DFT results

[r²SCAN] BeCd3STe3 (Cm, #8), on the lattice of BeZn3Te3S: mean nearest-neighbour (NN) spacing = 2.302 Å, mean distance between the cadmium site and the 4 closest atoms = 2.637 Å
[r²SCAN] Al2SSeTe (Cc, #9), on the lattice of Ga2TeSSe: mean nearest-neighbour (NN) spacing = 2.375 Å, mean distance between the aluminum site and the 4 closest atoms = 2.450 Å